Computed values

| formula | symmetry | case | method | longest Ca bond length in the first coordination shell [Å] | volume strain ε<sub>V</sub> [%] |
|---|---|---|---|---|---|
| CrB-type CaSi | Cmcm | at 8 GPa | PBEsol | 3.746 | -10.61 |